r²SCAN gives the (101) surface of Y5PtAu4 (P4/mmm) (3.5 Å film) an average nearest-neighbor distance ⟨dNN⟩ of 2.789 Å, a film thickness measured between the outermost atomic centers of 2.453 Å and a closest atom–atom distance of 2.682 Å. r2SCAN+rVV10 gives Va(Li)× in RbLiWO₄ (I4̄) (28 atoms/cell) a calculated largest spacing between adjacent energy levels near the Fermi level of 5.502 eV and a calculated electronic gap between occupied and empty levels of 0.000 eV. TPSSh gives Au(Mg) in Mg₂GaSbN₄ (Pmn2₁) (substitution level 1/8) (remark: doubtful) a calculated largest spacing between adjacent energy levels near the Fermi level of 0.885 eV. r2SCAN+rVV10 gives the (110) facet of CoNi₃Cu₂ (P4mm) (7.0 Å thick film) (remark: doubtful: it includes the strain energy of another functional's geometry) a surface energy γ of 2.55 J m-2. rVV10 predicts that SnGeO₃ (P2₁/c) has a lowest optical phonon frequency at Γ (imaginary shown as negative) of 45.13 cm-1. r²SCAN gives the (010) surface of Sc2Au6In (C2/m) (15.0 Å film) a density of states within about 0.2 eV of the Fermi energy of 0.500 states/eV per atom. HISS gives the (010) facet of HgZn₃STe₃ (Amm2) (8.5 Å thick film) an EA of 4.59 eV. Experiment gives undoped InGaO3 (β-Ga2O3 type, C2/m) a band gap of 3.3 eV (approximate). HSE predicts that Be(In) in hexagonal InGaO₃ (P6₃/mmc) (substitution level 1/6) has a calculated largest spacing between adjacent energy levels near the Fermi level of 2.608 eV, a calculated electronic gap between occupied and empty levels of 0.300 eV, a total spin magnetic moment of the cell of 1 μB and a largest single-site spin moment (m_max) of 0.342 μB.